- Ti(N(CH3)2)2(NH2)Cl2 adsorbed on N/Ti-terminated TiN(100): rev-vdW-DF2 shortest Ti-N distance (adsorbate Ti, surface N) 2.07 Å, nearest-neighbour distance from adsorbate Ti to surface Ti 3.03 Å, shortest N-Ti distance (adsorbate N, surface Ti) 2.11 Å, shortest Cl-Ti distance (adsorbate Cl, surface Ti) 2.46 Å, longest Ti-N bond length in the adsorbate 2.22 Å, C–N bond length in the adsorbate 1.47 Å